Computed values

[r2SCAN meta-GGA] Rh-Pt-Cu-Zn compound RhPtCuZn in F-43m: interband contribution to ε2 at 3 eV = 13, interband contribution to ε2 at 5 eV = 5.4
[r2SCAN meta-GGA] Y-Cu-Sn compound Y3Cu2Sn4 in C2/m: interband contribution to ε2 at 0.5 eV = 40, interband contribution to ε2 at 0.75 eV = 28, interband contribution to ε2 at 1 eV = 27, interband contribution to ε2 at 1.25 eV = 24, interband contribution to ε2 at 1.5 eV = 24, interband contribution to ε2 at 2 eV = 18
[r2SCAN meta-GGA] Ta-Pd-Pt-Cu compound TaPdPtCu in I-4m2: interband contribution to ε2 at 0.5 eV = 49, interband contribution to ε2 at 0.75 eV = 36, interband contribution to ε2 at 1 eV = 33, interband contribution to ε2 at 1.25 eV = 28, interband contribution to ε2 at 1.5 eV = 24, interband contribution to ε2 at 2 eV = 20
[r2SCAN meta-GGA] Y3RhPd2In2Sn in Amm2: interband contribution to ε2 at 3 eV = 13, interband contribution to ε2 at 5 eV = 7.2
[r2SCAN meta-GGA] Ta-Nb-Mn compound TaNb3Mn4 in P4/mmm: interband contribution to ε2 at 0.5 eV = 4.4, interband contribution to ε2 at 0.75 eV = 2.7, interband contribution to ε2 at 1 eV = 13, interband contribution to ε2 at 1.25 eV = 24, interband contribution to ε2 at 1.5 eV = 34, interband contribution to ε2 at 2 eV = 45
[r2SCAN meta-GGA] ThPa2O6 (thorium protactinium oxide) in P-3m1: interband contribution to ε2 at 3 eV = 0.31, interband contribution to ε2 at 5 eV = 1.3
[r2SCAN meta-GGA] ScPd2AuZn2 in P-3m1: interband contribution to ε2 at 0.5 eV = 54, interband contribution to ε2 at 0.75 eV = 38, interband contribution to ε2 at 1 eV = 22, interband contribution to ε2 at 1.25 eV = 19, interband contribution to ε2 at 1.5 eV = 14, interband contribution to ε2 at 2 eV = 8.5
[r2SCAN meta-GGA] Sr-Au-In compound Sr2Au2In3 in C2/m: interband contribution to ε2 at 3 eV = 8.0, interband contribution to ε2 at 5 eV = 4.1